Formula & Space group & Method & Hole mass (harmonic mean over directions) [m_e] \\
\hline
Cs2OsO2Cl4 & I4/mmm & r2SCAN+rVV10 & 2.393 \\